First-principles data

Task: estimate the GGA-PBEsol result for a Mo substitutional on Mg (Mo<sub>Mg</sub>) in wurtzite magnesium telluride (P6<sub>3</sub>mc, no. 186) (1 of 24 replaced).
Answer: substitution energy 4.80 eV

Task: estimate the DFT-LDA result for Zr<sub>4</sub>CoPd(101) surface (P4/mcc, no. 124) (t<sub>film</sub> = 6.2 Å).
Answer: workfunction 3.32 eV

Task: estimate the r²SCAN result for ordered CaMg<sub>1.5</sub>Zn<sub>0.5</sub> (P6<sub>3</sub>/mmc, no. 194).
Answer: E<sub>f</sub> -0.15 eV atom⁻¹

Task: estimate the BEEF-vdW result for WPt<sub>5</sub>Cu<sub>4</sub>(101) surface (P4/mmm, no. 123) (t<sub>film</sub> = 10.9 Å).
Answer: electronic DOS in a window of about ±0.2 eV centered on the Fermi energy 0.761 states/eV per atom

Q: What does r2SCAN+rVV10 give for a P substitutional on S (P<sub>S</sub>) (site 1 of 5) in a sheet of TiSn<sub>4</sub>S<sub>5</sub>Se<sub>5</sub> (1 of 10 replaced)?
A: The workfunction is 6.32 eV.

Task: estimate the optB88-vdW result for Mg<sub>3</sub>Rh<sub>2</sub>Zn<sub>4</sub> (C2/m, no. 12) (remark: doubtful: it includes the strain energy of another functional's geometry).
Answer: E<sub>f</sub> -0.36 eV atom⁻¹

Q: What does PET-OMat-S (machine-learned potential) give for a neutral Li interstitial in TeI4 (P-1) (30-atom cell, I-rich) (remark: doubtful: it includes the strain energy of another functional's geometry)?
A: The E<sub>form</sub> is -2.13 eV.

Task: estimate the SCAN+rVV10 result for YIrGa(001) surface (Pnma, no. 62) (t<sub>film</sub> = 7.7 Å).
Answer: electronic DOS in a window of about ±0.2 eV centered on the Fermi energy 0.842 states/eV per atom

Task: estimate the GGA-PBEsol result for CaMgIn(10-10) surface (P-62m, no. 189) (t<sub>film</sub> = 13.8 Å) (remark: doubtful).
Answer: electronic DOS in a window of about ±0.2 eV centered on the Fermi energy 0.611 states/eV per atom

Task: estimate the DFT-LDA result for the (100) surface of Mg2Rh2Al (P4/mbm) (12.6 Å film).
Answer: electronic DOS in a window of about ±0.2 eV centered on the Fermi energy 0.430 states/eV per atom

Task: estimate the HISS result for S substituting for C (site 4 of 4) in Ti4Ta3NbC8 (P-1) (1 in 16).
Answer: electronic DOS in a window of about ±0.4 eV centered on the Fermi energy 0.244 states/eV per atom

Q: What does HSE give for Zr<sub>4</sub>IrPt(101) surface (P4/mcc, no. 124) (t<sub>film</sub> = 8.4 Å) (remark: doubtful: it includes the strain energy of another functional's geometry)?
A: The γ<sub>surf</sub> is 1.82 J m⁻².

Q: What does vdW-DF-cx give for Ni<sub>3</sub>Cu(110) surface (P4/mmm, no. 123) (t<sub>film</sub> = 5.2 Å)?
A: The electronic DOS in a window of about ±0.2 eV centered on the Fermi energy is 1.637 states/eV per atom, the spin polarisation near the Fermi level is -76.64 % and the maximum atom-resolved spin moment is 0.736 μ_B.

Task: estimate the r²SCAN result for a P substitutional on O (P<sub>O</sub>) (site 2 of 2) in fergusonite lanthanum niobate (C2/c, no. 15) (1 of 16 replaced) (remark: doubtful: it includes the strain energy of another functional's geometry).
Answer: substitution energy 7.05 eV

Q: What does r²SCAN give for Zn substituting for Si in MoNi2Si2 (P4/mbm) (1 in 12)?
A: The a-axis lattice constant is 6.757 Å, the length of lattice vector c is 2.605 Å, the average bond length at the dopant site (11 nearest neighbors) is 2.533 Å and the relative change in volume per atom is 0.522 %.

Q: What does GGA-PBEsol give for Ba<sub>3</sub>SrIn<sub>4</sub>P<sub>4</sub> (I4mm, no. 107)?
A: The cell volume per atom is 30.7 Å3/atom.